Simulation summary

Formula, Symmetry, Case, Theory, Remark, Result
BaSrHf2O6, P4/mmm, "+2.4% uniaxial strain along [001], other dimensions held", PBEsol, -, calculated band-gap energy 3.48 eV
WMoN₂, No. 9, ε_biax = +1% in the (010) plane, MACE-MPA-0 (machine-learned potential), doubtful, E_strain 5.158 meV per atom; mean in-plane stress σ_∥ (positive = tensile) 8.213 GPa
β-Si₃N₄, No. 176, -2.25% biaxial (101̄0) strain at constant perpendicular cell length, PBEsol, -, harmonic mean of the directional hole effective masses 1.019 m0; E_strain 20.51 meV per atom; mean in-plane stress σ_∥ (positive = tensile) -14.30 GPa
Bi₂O₂Se, No. 139, ε_biax = -0.8% in the (001) plane, MACE-MPA-0 (machine-learned potential), without LO-TO splitting, highest phonon wavenumber at q = 0 (without LO–TO splitting) 427 cm⁻¹